DFT results

crystal, space group, case, functional, remark, result
Cd2MgS3, Imm2, "v_Cd defect, in the growth that favours it most", r2SCAN with HSE06 band edges, further charges may be stable, formation energy at the VBM for charge state +4 1.27 eV; formation energy at the VBM for charge state +3 1.25 eV; formation energy at the VBM for charge state +2 1.25 eV; formation energy at the VBM for charge state +1 2.42 eV; formation energy at the VBM for charge state 0 2.88 eV; formation energy at the VBM for charge state -1 3.65 eV
ceria (CeO2), Fm-3m, "Ta on Ce's site, in the growth that favours it most", r2SCAN with HSE06 band edges, further charges may be stable, formation energy at the VBM for charge state +1 -1.69 eV